DFT results

When In2AlP2As (Cm, No. 8) (at a pressure of 0.5 GPa) is calculated with GGA-PBEsol, the volume is 24.3 Å³/atom.